Simulation summary

[r2SCAN] Cr3Mo3Si2 [R32], -1.5% strain applied along the [0001] axis: DOS within ~0.2 eV of EF = 0.586 states/eV per atom, E_strain = 3.298 meV atom⁻¹, tension-positive uniaxial stress = -5.372 GPa
[LDA] SnGe2 [P6/mmm]: DOS within ~0.2 eV of EF = 0.442 states/eV per atom, ΔE (vs. P3m1 phase) = 250.8 meV atom⁻¹
[PBEsol] WNb2TaC4 [Pmm2], (001) biaxial strain, ε = +1.5%: DOS within ~0.2 eV of EF = 0.656 states/eV per atom, E_strain = 10.42 meV atom⁻¹, average of the two in-plane principal stresses (tension taken as positive) = 10.30 GPa
[BLYP] MoV2NbS6 [R3], (0001) biaxial strain, ε = +1.5% (remark: doubtful: it relaxed to a cell whose proportions differ from the given one's by over 8%): DOS within ~0.2 eV of EF = 0.629 states/eV per atom, spin polarisation near the Fermi level = 53.14 %, largest on-site spin moment = 1.963 μ_B, E_strain = 1.260 meV atom⁻¹, average of the two in-plane principal stresses (tension taken as positive) = 1.092 GPa
[PBEsol] WNb3C2 [Cm]: DOS within ~0.2 eV of EF = 0.390 states/eV per atom
[PBE] InSbTe3 [Immm], at p = 4 GPa (remark: doubtful): DOS within ~0.2 eV of EF = 0.361 states/eV per atom
[LDA] FeRh [Cmmm]: DOS within ~0.2 eV of EF = 1.396 states/eV per atom, ⟨vF⟩ = 3.527 10⁵ m/s, spin polarisation near the Fermi level = -18.78 %, largest on-site spin moment = 2.519 μ_B; vs measured: FeRh (ordered, Pm-3m): ordered moment 3.1 μB (for Fe, ferromagnetic phase, approximate)
[LDA (VWN)] SnAu2Ag [F-43m]: DOS within ~0.2 eV of EF = 0.265 states/eV per atom, ⟨vF⟩ = 9.628 10⁵ m/s
[RPBE] Co3Ru3Nb2 [P-4m2], -1% strain applied along the [100] axis: DOS within ~0.2 eV of EF = 1.096 states/eV per atom
[PBEsol] ZrTaMn [Imma], -3% biaxial strain in the (010) plane: DOS within ~0.2 eV of EF = 0.782 states/eV per atom
[r2SCAN] V2ZrSSe5 [P3m1], (0001) in-plane biaxial strain of -3.6%, no out-of-plane cell relaxation: DOS within ~0.2 eV of EF = 0.381 states/eV per atom, spin polarisation near the Fermi level = 53.72 %, largest on-site spin moment = 1.253 μ_B
[r2SCAN] GaMgP2C2 [Pmm2] (remark: doubtful): DOS within ~0.2 eV of EF = 0.247 states/eV per atom